First-principles data

| Compound | Symmetry | Method | Alloy formation enthalpy from the Pnma parent compounds CaF2 and CaH2 [meV per atom] |
|---|---|---|---|
| Ca2H3F | Pmc21 | N12 | 18.63 |
| Ca4H3F5 | Pm | N12 | 27.15 |
| calcium hydride fluoride (CaHF) | Pmc21 | r2SCAN meta-GGA | 23.76 |